PBEsol predicts that MgZn3O4 (Amm2) has a lattice constant a of 3.261 Å, a lattice constant b of 7.785 Å, a lattice constant c of 7.789 Å, a density of 4.777 g/cm³, a mean distance to the nearest neighbour of 1.943 Å and a shortest distance between two atoms of 1.938 Å.
PBE predicts that a thin film exposing the (001) face of Cu2 Sb1 (ca. 12 Å thick, outermost antimony exchanged for germanium) has a calculated band gap of 0.00 eV.
PBEsol gives L12 Mg3In (Pm-3m) a lattice constant a of 4.451 Å.
PBE predicts that Ag1 Al1 Co1 O3 (Imm2) (remark: not the ground state) has a volume of 11.4 Å³/atom.
PBE+D3(BJ) gives a neutral F interstitial in 1T-TiSe2 (P-3m1) (27-atom supercell, referenced to the pure elements) a defect formation energy of -0.91 eV.
PBE+D3 gives Te-site Bi in ordered ZnSe0.5Te0.5 (P-4m2) (1 in every 8 substituted) (remark: doubtful: it includes the strain energy of another functional's geometry) a substitution energy of 2.07 eV.
PBEsol gives a neutral F interstitial in Mg1 O3 Si1 (C2/m) (30-atom supercell, referenced to the pure elements) a defect formation energy of 1.26 eV.
PBEsol predicts that Fe1 Ni2(110) surface (Pmmm) (film 6.0 angstroms in thickness) has a mean distance to the nearest neighbour of 2.428 Å, a distance between the film's outermost nuclei of 4.006 Å and a shortest distance between two atoms of 2.419 Å.